DFT results

[rev-vdW-DF2] CH2CH2I adsorbed on Ru(0001) precovered with 2.5 acac per nm², 1.59 nm² cell, acac: acetylacetonate (remark: this method missed its lab check on clean surfaces; an adsorbed state may be short-lived): formation energy (against CH4(g), HI(g) and H2(g)) = 1.35 eV